ωB97M-V/SMD//B3LYP-D4 gives the aqueous cleavage of the Si-C bond of SiF3-CH2Cl (a cluster model of a low-k film, as made or after a plasma) by water (3 additional explicit water molecules, pure water, associative mechanism) (remark: this method missed its lab check) a Gibbs energy of the first intermediate relative to the separated reactants (adduct, 25 °C) of 13.6 kJ/mol, a Gibbs energy of the second intermediate relative to the separated reactants (adduct, 25 °C) of 16.6 kJ/mol, a Gibbs energy of the third transition state relative to the separated reactants (Si-C breaks and H transfer, 25 °C) of 134.8 kJ/mol and a Gibbs energy of the product complex relative to the separated reactants (25 °C) of -87.9 kJ/mol. r2SCAN+rVV10 gives a C atom (in C4H10NSi; bonded to 2 H, N and C; one of 2 alike) of reacted SiH3(NEt2) (split into C4H10NSi (on Rh) and 3 × H (on Rh)) on clean Rh(111) surface (surface coverage 1.01 nm⁻²) (remark: other products may be lower) a shortest bond length C-H of 1.09 Å, a longest bond length C-H of 1.10 Å, a bond length C-N of 1.47 Å, a bond length C-C of 1.52 Å and a height above the adsorbate-free surface's top heavy atom of 4.0 Å. LAK ΔSCF on r2SCAN geometries predicts that an In atom (with a share of the trapped electrons; neighbours O at 2.07, 2.18, 2.28 and 2.38 Å; nearest metal Ga at 2.72 Å; 1.48 Å from the defect) at an O vacancy holding one H (charge -1; as H on metal; the missing O was bonded to 1 In and 3 Ga; nearest metals In at 1.5 Å, Ga at 1.7 Å, Ga at 2.1 Å, Ga at 2.7 Å and Ga at 3.0 Å) in amorphous In-Ga-O with In:Ga = 1:1 (remark: not checked against measurements; a learned potential made the glass; metals trap two of the electrons, and in HSE06 such forms are almost never as stable as charge +1; includes a lasting rearrangement of the glass; without the cell's charged background, about 0.2 eV higher per unit of positive charge) has a core-level In 3d binding-energy shift (relative to its element's mean in the defect-free film) of -0.63 eV. LAK with a full core hole on r2SCAN geometries predicts that a hydroxyl's O at interstitial H (charge +1) in amorphous oxide with a metal composition of In:Ga:Zn = 4:2:3 (remark: such values missed their lab check; a learned potential made the glass; some sites aren't minima in HSE06; some sites include a lasting rearrangement of the glass) has an onset of the O K-edge absorption (where the cross-section reaches 0.25 Mb, with 1 eV broadening, calibrated to ZnO's measured peak, mean over 24 sites) of 533.38 eV, an onset of the O K-edge absorption (where the cross-section reaches 0.25 Mb, with 1 eV broadening, calibrated to ZnO's measured peak, lowest of 24 sites) of 532.60 eV, an onset of the O K-edge absorption (where the cross-section reaches 0.25 Mb, with 1 eV broadening, calibrated to ZnO's measured peak, highest of 24 sites) of 533.95 eV, a scatter (1σ) of the onset of the O K-edge absorption (over 24 sites) of 0.30 eV, an onset of the O K-edge absorption (where the cross-section reaches 0.25 Mb, with 1 eV broadening, calibrated to ZnO's measured peak, mean over the 6 sites where it's bonded to 2 In and 1 Zn) of 533.34 eV and an onset of the O K-edge absorption (where the cross-section reaches 0.25 Mb, with 1 eV broadening, calibrated to ZnO's measured peak, mean over the 4 sites where it's bonded to 3 In) of 533.32 eV. HSE06 predicts that the Pt_In defect in InP (spin magnetic moments of 2 and 3 μB in charge states +1 and 0, respectively) (remark: the spin is unsure; such energies were too low in their lab check) has a vertical emission energy if radiative (electron capture at charge +1) of 0.91 eV, a vertical photoionization energy (electron release from charge 0) of 1.19 eV, a vertical emission energy if radiative (hole capture at charge 0) of 0.16 eV and a vertical photoionization energy (hole release from charge +1) of 0.44 eV. r2SCAN+rVV10 predicts that the band of the torsion of CH3 bonded to Si (mixed with the skeletal bend at OH bonded to two Al; skeletal bend at Al bonded to six O; 4 modes per cell) at the reacting site before the step O-SiMe3* + Al2Me6 → O-Al2Me5* + SiMe4 (earlier: SiMe3(NMe2) binds at O-H and loses NMe2 as HNMe2) on hydroxyl-terminated α-Al2O3(0001) (15.3 μ-OH/nm²) (in-plane cell area of 1.4 nm²) (remark: not checked against measurements; less sure, as it couples to atoms that were held) has an infrared intensity (per cell, field normal to the surface) of 11 km/mol. HSE06 on r2SCAN geometries predicts that an H atom (neighbours Zn at 1.57 Å (which has 3 O), Zn at 1.88 Å (4 O); nearest O at 2.35 and 2.83 Å) at interstitial H (charge -1; as H on metal; nearest metals Zn at 1.6 Å, Zn at 1.9 Å, Zn at 2.7 Å, Ga at 2.9 Å and Zn at 3.3 Å) in amorphous oxide with a metal composition of In:Ga:Zn = 1:3:6 (remark: such values missed their lab check, which had only other elements; a learned potential made the glass; usually not the lowest form at this charge; includes a lasting rearrangement of the glass) has a quadrupole coupling C_Q of ²H of 0.066 MHz and a field-gradient asymmetry η of 0.34. HSE06 predicts that an O vacancy in the interfacial region between HfO2 and the Ga-terminated GaAs(001) substrate (0.4 Å into the amorphous HfO2 from interface 2, the lower cation-terminated (001) face of GaAs against HfO2, at a site bonded to 2 Ga + 1 Hf) (remark: one site in one model) has a net spin moment (charge state 0) of 0.00 μB and a shortest distance across the vacancy, Ga-Ga (charge state 0) of 2.75 Å. r2SCAN+rVV10 predicts that the Nb adatom on single-layer 1T-HfS2 (remark: this method missed its lab check on metal adatoms) has an adsorption energy from the free atom (negative if bound) of -4.457 eV. r2SCAN predicts that O_i at the SiO2/GaN interface for both polarities of GaN (0.1 Å into the GaN from interface 1, the Ga face, (0001), of GaN against SiO2, bonded to 2 Si at charge 0, bonded to 2 Ga at charge -2, Fermi level at the VBM of GaN, against O2 molecules) (remark: one site in one model; not checked against measurements) has a formation energy (charge -1) of 1.33 eV and a formation energy (charge -2) of 2.95 eV. harmonic transition-state theory on optB88-vdW//rev-vdW-DF2 gives the reaction Co(tmeda)(CH3)Cl* → Co(tmeda)Cl* + CH3* on Co(0001) (tmeda: tetramethylethylenediamine) (remark: the same calculation in rev-vdW-DF2 missed its lab check on barriers; only an estimate, as no saddle converged) a log10 of the forward rate constant in s⁻¹ (200 °C) of 6.2, a log10 of the forward rate constant in s⁻¹ (300 °C) of 7.3 and a log10 of the forward rate constant in s⁻¹ (400 °C) of 8.0. PBEsol gives Ca/Ta co-doped tetragonal Hf0.5Zr0.5O2 (P42/nmc) with 3.12% Ca and 6.25% Ta on the cation sites (zero pressure, one Zr15Hf14Ta2CaO64 SQS) (remark: not checked against measurements; the tetragonal cell is distorted, and is tetragonal only on average) a mean optical permittivity of 5.40.